Cl1 Cu1 I1 [C2/m], 2D form, 1L
functional: LDA
WF: 5.93 eV

Ru9 Sb8 Zn7 [Fm-3m], In replacing Zn (InZn) (8-fold site), 1 out of 7
functional: r²SCAN+SOC
near-Fermi-level density of states (DOS, window half-width ≈ 0.4 eV): 0.471 states/eV per atom

Sr2TiO3F2 [P4/nmm], (100) surface, 3.8 Å film
functional: SevenNet-l3i5 (machine-learned potential)
surface energy γ: 0.44 J m⁻²

Co3Al [P-6m2], (11-20) surface, 7.7 Å film
functional: PBEsol
WF: 4.32 eV

TiAu2 [I4/mmm], (101) surface, 9.5 Å film
functional: vdW-DF2
near-Fermi-level density of states (DOS, window half-width ≈ 0.2 eV): 0.926 states/eV per atom
spin polarization P close to the Fermi level: 13.75 %
largest single-site spin moment (m_max): 0.645 μ_B

Cd1 Hg1 O2 [R-3m]
functional: HSE06
cell parameter a: 3.531 Å
c: 18.71 Å
theoretical density: 8.505 g/cm^3
mean nearest-neighbor separation: 2.069 Å
minimum distance between any two atoms: 1.980 Å

orthorhombic GeS [Pnma]
functional: LDA
remark: doubtful: it relaxed to a cell whose proportions differ from the given one's by over 8%
calculated widest DOS gap near the Fermi level EF: 0.754 eV
calculated ε(lowest unoccupied) − ε(highest occupied): 0.754 eV
experiment: band gap = 1.6 eV

Ga2 S2 Te1 [I4_1md], Pd replacing Ga (PdGa), 1 out of 12
functional: r²SCAN
net spin magnetisation per cell: 1.001 μ_B
largest single-site spin moment (m_max): 0.370 μ_B

gold monoiodide [C2/m], neutral Au vacancy defect (VAu) (site 2 of 2), supercell size: 32 atoms, chemical potential limit: I-rich
functional: rev-vdW-DF2
remark: doubtful: it includes the strain energy of another functional's geometry
E_form: -0.37 eV

SrIr2In2 [I4/mmm], (100) surface, 6.7 Å film
functional: HSE06
remark: doubtful: it includes the strain energy of another functional's geometry
surface energy γ: 1.07 J m⁻²

hexagonal InGaO3 [P63/mmc], Cu substituting for Ga, 1 in 6
functional: DD-RSH-CAM
calculated ε(lowest unoccupied) − ε(highest occupied): 3.776 eV

Na3InSb2 [P21/c], Ge substituting for Sb (site 3 of 4), 1 in 16
functional: N12
remark: doubtful
net spin magnetisation per cell: 0.322 μ_B
largest single-site spin moment (m_max): 0.049 μ_B

As1 S4 Sc4 [I4/m], Ge replacing As (GeAs), 1 out of 4
functional: PBEsol
ΔE_sub: 1.52 eV

Ca1 Cl6 Cs1 Mn1 [C2], (100)-oriented surface, 6.9 Å slab
functional: PBEsol
IP: 6.74 eV

In3 Pb1 Pd2 [Fmm2]
functional: PBEsol
near-Fermi-level density of states (DOS, window half-width ≈ 0.4 eV): 0.415 states/eV per atom
highest Gamma-point phonon wavenumber of the calculated cell: 191.6 cm-1
mixing enthalpy with respect to I4/mcm PdIn2 and I4/mcm PdPb2: 6.864 meV atom⁻¹

Pd1 Sn3 Sr2 [Fmmm]
functional: PBEsol
near-Fermi-level density of states (DOS, window half-width ≈ 0.4 eV): 0.455 states/eV per atom

Hf3TiP4 [P3m1], (11-20) surface, 9.0 Å film
functional: r²SCAN+SOC
WF: 4.02 eV

cadmium telluride [Pnma], (100)-oriented surface, 14.1 Å slab
functional: r²SCAN
surface energy γ: 0.12 J m⁻²

N1 Pt1 Zr3 [Cmcm], neutral Zr vacancy defect (VZr) (15-fold site), supercell size: 30 atoms, reference: pure elements
functional: HSE06
remark: doubtful: it includes the strain energy of another functional's geometry
E_form: 4.12 eV

Ca5Pd2 [C2/c], (001) surface, 11.3 Å film
functional: r²SCAN
surface energy γ: 0.75 J m⁻²

Al5 Cu1 Ti6 [Cmmm], neutral Ti vacancy defect (VTi) (next to 6 Al, 2 Cu and 4 Ti), supercell of 36 atoms
functional: HSE06
near-Fermi-level density of states (DOS, window half-width ≈ 0.4 eV): 0.618 states/eV per atom

L10 CoPt, Au replacing Co (AuCo), 1 out of 16
functional: PBEsol+DMFT
largest persistent d-electron local moment in the paramagnet: 1.567 μ_B
maximum short-time (τ = 0) d-shell moment: 1.903 μ_B

In4 S1 Se1 Te2 [R3m]
functional: DD-r²SCANH
calculated widest DOS gap near the Fermi level EF: 1.133 eV
calculated ε(lowest unoccupied) − ε(highest occupied): 1.133 eV

Pd7 Si2 Y1 [I4/mmm], (100)-oriented surface, 4.0 Å slab
functional: HSE12
remark: doubtful: it includes the strain energy of another functional's geometry
surface energy γ: 1.51 J m⁻²

As1 Lu2 P1 Pt10 [I4/mmm]
functional: AM05
calculated electronic band gap: 0.00 eV

S2 Sb2 Te1 [R-3m]
functional: LDA (VWN)
mh* (harmonic average over directions): 0.573 m₀

Al1 Au8 [C2/m], (100)-oriented surface, 8.8 Å slab
functional: HSE06
remark: doubtful
near-Fermi-level density of states (DOS, window half-width ≈ 0.2 eV): 0.228 states/eV per atom

Ga5 La4 Y1 [P4/mmm], (110)-oriented surface, 5.2 Å slab
functional: r²SCAN
mean nearest-neighbor separation: 3.162 Å
film thickness t from the outermost nuclear positions: 3.244 Å
minimum distance between any two atoms: 3.040 Å

Ta2NbMo8 [C2/m], (001) surface, 13.7 Å film
functional: r²SCAN
surface energy γ: 3.47 J m⁻²

Co2 Ga2 Y1 [I4/mmm], (100)-oriented surface, 4.0 Å slab
functional: v2-sregTM
remark: doubtful
magnetization M: 0.29 μB per atom

Hg3 Se1 Te4 Zn2 [C2]
functional: WC
remark: doubtful: it includes the strain energy of another functional's geometry
mixing enthalpy with respect to I-4 Zn5SeTe4 and I-4 Hg5SeTe4: 4.232 meV atom⁻¹

double perovskite NaLaFeWO6, Lu replacing La (LuLa), 1 out of 4
functional: r²SCAN+rVV10
near-Fermi-level density of states (DOS, window half-width ≈ 0.4 eV): 0.123 states/eV per atom
spin polarization P close to the Fermi level: -98.88 %
net spin magnetisation per cell: 16 μ_B
largest single-site spin moment (m_max): 3.596 μ_B